ωB97M-V/C-PCM//B3LYP-D4 run on H2PO4⁻-induced Si–O scission of Si(NH2)3-OSiH3 (SiON cluster model) in water, 3 added explicit waters, c(etchant) = 1 mol/L, along the associative path (remark: this method missed its lab check; in ωB97M-V/SMD it lies below a neighboring minimum, so is no barrier from that side) finished: ΔG(separated reactants → H-transfer TS3) at 25 °C = 33.6 kJ mol⁻¹
DFT-PBEsol run on Y-doped polar orthorhombic HfO2 (Pca2₁) with Y on 12.5% of cation sites and charge-compensating vacancies on 3.12% of O sites, (001) film, -2% epitaxial strain, one Hf28Y4O62 SQS supercell (remark: not checked against measurements) finished: mean strain-clamped static permittivity, electronic plus ionic = 22.3, static dielectric constant normal to the film at fixed strain = 25.3, direction-averaged optical permittivity = 4.99, static k value along the long a-axis at fixed strain = 19.4, κ along b (static, fixed strain) = 22.1, static relative permittivity εr along the polar c-axis at constant strain = 25.3
r2SCAN ΔSCF run on amorphous ternary oxide containing indium and gallium in a mole ratio of 1 to 1, O atom (neighbours Ga at 1.88 Å (which has 4 O), In at 2.10 Å (6 O), In at 2.13 Å (4 O); 3.15 Å from the defect) at an O vacancy holding one H (charge -1; as H on metal; the missing O was bonded to 2 In and 2 Ga; nearest metals Ga at 2.3 Å, In at 2.3 Å, Ga at 2.5 Å, In at 2.7 Å and Ga at 2.8 Å) (remark: not checked against measurements; a learned potential made the glass; it may ionize in a larger cell; metals trap two of the electrons, and in HSE06 such forms are almost never as stable as charge +1; without the cell's charged background, about 0.2 eV higher per unit of positive charge) finished: O 1s chemical shift in binding energy, referenced to the average of all O sites in the defect-free film = -0.85 eV
r2SCAN+rVV10 run on N2 on alpha-cristobalite SiO2(101) bearing 4.9 surface F per nm², associative (non-dissociative) adsorption at 0.61 nm⁻² finished: closest nonbonded contact between adsorbate N and surface Si = 3.52 angstrom, largest N-N bond length change upon adsorption = 0.000 angstrom